Simulation summary

a Si vacancy near the interface of HfO2/SiO2 on Si0.75Ge0.25(001) strained to Si, 7.3 Å into the Si0.75Ge0.25 from interface 1, the upper (001) face of Si0.75Ge0.25 against SiO2, at a site bonded to 2 Ge + 2 Si by TASK (remark: one site in one model; one charge is only metastable; not converged with the cell's size; a charge may be bound only by the small cell; an unsure charge correction; the same calculation in HSE06 missed its lab check) → energy of the 0/-4 transition level relative to the valence-band edge of Si$_{0.75}$Ge$_{0.25}$ -0.12 eV, energy of the -2/-4 transition level relative to the valence-band edge of Si$_{0.75}$Ge$_{0.25}$ -0.75 eV
a Si dangling bond (backed by three O) near the interface of SiO2 on Si0.75Ge0.25(110) strained to Si, 4.3 Å into the amorphous SiO2 from interface 2 by hybrid DFT (HSE06) (remark: one site in one model; this method missed its lab check) → energy of the +1/0 transition level relative to the valence-band edge of Si$_{0.75}$Ge$_{0.25}$ 0.57 eV, (+1/0) charge transition level below the CBM of Si$_{0.75}$Ge$_{0.25}$ 0.33 eV, Fermi level above the amorphous SiO$_{2}$ VBM at which charge states +1 and 0 have equal formation energy 4.43 eV, E$_{c}$ − E(+1/0), amorphous SiO$_{2}$ 3.04 eV
Ge vacancy near the interface of coherently strained Si$_{0.75}$Ge$_{0.25}$ on a Si(001) substrate, 7.6 Å into the Si0.75Ge0.25 from interface 1, at a site bonded to 2 Ge + 2 Si by TASK (remark: one site in one model; one charge is only metastable; the same calculation in HSE06 missed its lab check) → energy of the +2/+1 transition level relative to the valence-band edge of Si$_{0.75}$Ge$_{0.25}$ -0.32 eV, energy of the +1/0 transition level relative to the valence-band edge of Si$_{0.75}$Ge$_{0.25}$ -0.21 eV